First-principles data

Formula, Space group, Case, Theory, Remark, Result
Mg2ZnTe3, Cc, "wavelength: 355, thickness: 2000, diameter: 80, bias: 5, gap: HSE06, bands: semilocal, shift: 0.58", AMSET (on r²SCAN's bands), with an input set by hand, electron mobility in the photodiode 273.7 cm² V⁻¹ s⁻¹; hole mobility in the photodiode 34.3 cm² V⁻¹ s⁻¹
La3Ga3Al, C2/m, -, "r²SCAN+rVV10, from the optical spectrum", -, free-carrier plasma frequency ω_p 1.86 eV
CdGaON, Pca21, -, r2SCAN meta-GGA, -, ΔE_f -0.92 eV per atom
Mg5Pb2, Ibam, -, r2SCAN meta-GGA, -, atomic volume 24.2 Å³/atom
Dy3TaO7, C2221, -, "r²SCAN0, of the electrons alone, at long wavelengths", -, birefringence Δn 0.037; refractive index 1.961
DyMg5Bi4, P-3m1, -, r2SCAN meta-GGA, 4f moments left out, magnetic moment 0.00 μ_B/atom
CaAgAs2, Pnma, -, r2SCAN meta-GGA, -, bulk elastic modulus 54 GPa
Tb6ErTe8, Fm-3m, -, r2SCAN meta-GGA, -, ρ 7.65 g/cm3; decomposition energy ΔE_d (compound minus competing phases) 9 meV atom⁻¹; N(E_F) 0.41 per eV per atom
Ca3GaAs3, Pnma, (100) face, r2SCAN meta-GGA, -, γ_surf 0.53 J m⁻²
M'-YTaO4, -, -, "MPB, on r²SCAN with the gap of HSE06", -, shortest wavelength with anomalous dispersion in a waveguide 544 nm
CdIn7, Fm-3m, -, "r²SCAN, harmonic", -, "highest lattice vibrational frequency from the r2SCAN meta-GGA 119 cm⁻¹; softest cell-doubling zone-boundary phonon in r2SCAN (imaginary frequencies given as negative) 21 cm⁻¹; ω_upper/ω_lower of the lowest phonon gap (r2SCAN, 1 if none) 1; harmonic vibrational heat capacity per unit volume at 298 K calculated with r2SCAN 1.593 MJ/(m³·K)"
Ga4V2O9, C2/m, temperature: 300, Boltzmann equation in r²SCAN+U, -, "mean phonon Γ/ω (r2SCAN+U, 300 K) 1.2 %; coherence fraction κ_C/κ_L at 300 K (r2SCAN+U, BTE) 4.23 %"